Simulation summary

Calculations on a sheet of ScGe2SbS5 [P3m1] (2 layers) with DFT (LDA) (remark: doubtful) yield a WF of 6.53 eV.

With DFT-PBE, we obtain for Ge substituting for Al (next to 1 As and 3 Sb) in Al3Sb2As [P3m1] (1 in 12) a unit-cell parameter a of 4.305 Å, a c-axis length of 10.49 Å, a mean distance between the dopant and its 4 nearest neighbours of 2.676 Å and an atomic volume change ΔΩ/Ω0 of 0.786 %.

Calculations on MgZnCdO3 [Cm] with HSEsol (remark: doubtful: it includes the strain energy of another functional's geometry) yield a formation energy referenced to the Cm phases of MgZn₂O₃ and MgCd₂O₃ of 1.607 meV per atom.

Calculations on the (010) surface of Fe5Co [Cmmm] (8.0 Å film) with DFT-r2SCAN yield a net spin moment of 2.60 μB per atom.

With PBEsol0, we obtain for ordered Sn₀.₅Ge₀.₅O₂ [P2₁/c] a calculated band-gap energy of 2.76 eV.

With DFT-PBE, we obtain for Hf2TaNbV8 [R3m] a volumetric mass density of 9.122 g cm⁻³, an average distance from each atom to its closest neighbor of 2.669 Å, a unit-cell parameter a of 5.086 Å, a c-axis length of 25.31 Å, an average distance between Ta and its 16 nearest neighbours of 2.997 Å and an average distance between Nb and its 16 nearest neighbours of 2.998 Å.

Calculations on the ordered GaP₀.₄As₀.₄Sb₀.₂ (112̄0) surface [R3m] (slab thickness = 6.1 Å) with DFT (LDA) (remark: doubtful: it includes the strain energy of another functional's geometry) yield a surface energy per unit area of 0.81 J/m^2.

With DFT-r2SCAN, we obtain for the ordered Sn₀.₅Ge₀.₅S₀.₅Se₀.₅ (112̄0) surface [R3m] (slab thickness = 6.0 Å) a surface energy per unit area of 0.32 J/m^2.